At the r2SCAN+rVV10 level, a rearranged form of amorphous InGaZnO4 with OH, after replacing 5.2 OH per nm² by F (1.16 nm² cell) (remark: one patch of a glass that a learned potential made) shows a q_Zn from Bader analysis before modification, averaged over surface Zn that will bond to 1 added F of 1.34 e, an avg. Bader partial charge, surface Zn carrying 1 added F, after modification of 1.37 e, a mean Zn–O back-bond length before modification, for back bonds that stay intact, surface Zn bonded to 1 of the added F of 2.017 angstrom and an average backbond length to O after the modification for surface Zn bound to 1 of the added F (intact backbonds only) of 2.003 angstrom. At the r2SCAN+rVV10 level, anatase TiO2 (001), hydroxylated with 4.7 terminal OH per nm², at a HF coverage of 3.1 per nm² (1.28 nm^2 surface supercell) shows a ⟨q_Bader⟩ before modification, lifted surface O bonded to 1 added H of -1.17 e and a mean Bader charge of lifted surface O bonded to 1 H from the added atoms, after modification of -1.21 e. According to r2SCAN+rVV10, AlN(10-10), with one F on each top Al and one H on each top N, after adsorbing 6.5 HF per nm² (0.93 nm^2 surface supercell) (remark: a rebuilt layer, which a real surface needn't reach) has a ⟨q_Bader⟩ before modification, lifted surface Al bonded to 1 added F of 2.53 e, a mean Bader charge of lifted surface Al bonded to 1 F from the added atoms, after modification of 2.60 e, an initial mean length of the Al–N back bonds that survive modification, for surface Al that ends up lifted and bonded to 1 added F of 1.893 angstrom and an average length of the remaining back bonds to N on the modified surface, for lifted surface Al binding 1 added F of 2.034 angstrom. At the r2SCAN+rVV10 level, initially bare (110)-oriented rutile SnO2 after a surface uptake of 3.1 × 10¹⁴ HCl/cm² (1.29 nm^2 surface supercell) (remark: sensitive to the slab's thickness) shows a q_O from Bader analysis before modification, averaged over surface O that will bond to 1 added H of -1.22 e, an avg. Bader partial charge, surface O carrying 1 added H, after modification of -1.26 e, a mean O–Sn back-bond length before modification, for back bonds that stay intact, surface O bonded to 1 of the added H of 1.978 angstrom and an average backbond length to Sn after the modification for surface O bound to 1 of the added H (intact backbonds only) of 2.106 angstrom.